Simulation summary

- AlN(10-10) whose top Al and N atoms carry one OH and one H respectively, after Br has displaced 2.2 OH per nm², 0.93 nm² slab cell: RPBE//r2SCAN+rVV10 (remark: the starting surface has a lower form) shift of the vacuum level from the unmodified surface (against the potential deep in the slab) 0.61 eV